First-principles data

Task: estimate the HSE result for Zn$_{i}$ in diamond-cubic Ge (Fd$\bar{3}$m) (at the measured lattice, charge +1, spin 1/2, about Td symmetry, nucleus: Ge with 4 Ge at 2.44 to 2.45 Å, 10.11 Å from the atom with the most spin, mean of 12 alike) (remark: probably depends on the cell's size; the isotropic part lacks core polarization).
Answer: isotropic ⁷³Ge hyperfine coupling a -2.70 MHz and axial ⁷³Ge hyperfine coupling b (A∥ = a + 2b) -0.12 MHz